Simulation summary

At the r²SCAN+rVV10 level, Na2Ba3HgPo2Te2 (R-3m) shows a calculated density of 5.90 g/cc, an energy relative to competing phases of 37 meV/atom and an E_coh of 3.42 eV/atom. According to HSEsol, Ba4Lu3HO7Br2 (I4mm) has an E_form of -2.96 eV/atom. At the r²SCAN level, Y12Ga3O5 (Ia-3d) shows a V/N of 22.3 Å^3/atom. At the HSE06 level, YSiO3F (P-62c) shows a calculated E_g^dir of 7.34 eV and a calculated band gap with SOC of 7.23 eV. According to r²SCAN+rVV10, a neutral Se vacancy in Sr6Zn2As2Se5 (R-3m) has a change in net magnetic moment per vacancy of 0.25 μB. According to r²SCAN+D4, Sb2Te3 (Pmma) has a net magnetic moment μ of 0.00 Bohr magnetons per atom. At the r²SCAN+rVV10 level, Mg8MoCd7GaSn15As32 (P1) shows a calculated band-gap energy of 0.20 eV. At the r²SCAN level, Ti4N5 (I4/m) shows an A({001})/A_total from the Wulff construction of 28 %.